Ba2BiTaO6 [I4/m], +2.4% uniaxial strain along [001] by LDA (remark: doubtful) → shortest Ba–neighbor distance in the first coordination shell 2.718 Å
Ba2HfO4 [I4/mmm], at 8 GPa by PBE (remark: doubtful) → shortest Ba–neighbor distance in the first coordination shell 2.590 Å